Calculated properties

TaNbCo₃Cu (space group R3m); PET-OMat-S (machine-learned potential) (remark: without LO-TO splitting); highest-frequency Γ mode without LO–TO splitting 377 cm⁻¹
BaAu₂SiTe₄ (space group I222); r2SCAN (remark: without LO-TO splitting); highest-frequency Γ mode without LO–TO splitting 350 cm⁻¹
Ba₃Hf₂PbO₉ (space group P-3m1); SevenNet-0 (machine-learned potential) (remark: without LO-TO splitting); highest-frequency Γ mode without LO–TO splitting 730 cm⁻¹
K2NaLuF6 (space group I4/m), on the lattice of Rb2NaLuF6; PBEsol (remark: without LO-TO splitting); highest-frequency Γ mode without LO–TO splitting 477 cm⁻¹
Rb2LuBiS4 (space group P2/m), at 4 GPa; r2SCAN (remark: without LO-TO splitting); highest-frequency Γ mode without LO–TO splitting 288 cm⁻¹
In₅GaAsPSb₄ (space group Cm), +1% axial strain along [100] at fixed cross-section; PET-MAD-S 1.6 (machine-learned potential) (remark: without LO-TO splitting); highest-frequency Γ mode without LO–TO splitting 287 cm⁻¹
AuAsO4 (space group C2/c); PET-OMAD-S (machine-learned potential) (remark: doubtful: it relaxed to a cell whose proportions differ from the given one's by over 8%; without LO-TO splitting); highest-frequency Γ mode without LO–TO splitting 820 cm⁻¹
Hf₂GaN (space group P6₃/mmc); r2SCAN (remark: without LO-TO splitting); highest-frequency Γ mode without LO–TO splitting 533 cm⁻¹
Ba₃AsBr₃ (space group Pm-3m), constrained to the Sr₃AsBr₃ lattice; r²SCAN+D3(BJ) (remark: without LO-TO splitting); highest-frequency Γ mode without LO–TO splitting 174 cm⁻¹
Ca2TeH2 (space group I4/mmm); PET-MAD-S 1.6 (machine-learned potential) (remark: without LO-TO splitting); highest-frequency Γ mode without LO–TO splitting 977 cm⁻¹
V2Rh (space group Fd-3m), on the lattice of Fe2Rh; r2SCAN (remark: doubtful; without LO-TO splitting); highest-frequency Γ mode without LO–TO splitting 507 cm⁻¹
Fe₂BiSbO₈ (space group Immm), uniaxially strained by +2.4% along [100]; r2SCAN (remark: without LO-TO splitting); highest-frequency Γ mode without LO–TO splitting 701 cm⁻¹
RuCo₃Al₄ (space group P4/mmm); HSE06 (remark: without LO-TO splitting); highest-frequency Γ mode without LO–TO splitting 451 cm⁻¹
LaPd₂Al (space group P6₃/mmc); PBEsol (remark: without LO-TO splitting); highest-frequency Γ mode without LO–TO splitting 287 cm⁻¹
BAl₆P₆As (space group R3m); HSE06 (remark: without LO-TO splitting); highest-frequency Γ mode without LO–TO splitting 728 cm⁻¹
Ti₄Fe (space group I4/m), under 3 GPa; PBEsol (remark: without LO-TO splitting); highest-frequency Γ mode without LO–TO splitting 293 cm⁻¹